formula & symmetry & theory & calculated band gap [eV] \\
\hline
tetragonal Hf2RhPt3 & P4mm & HSE & 0.0 \\
MgZnS2 & I-42d & HSE & 3.9 \\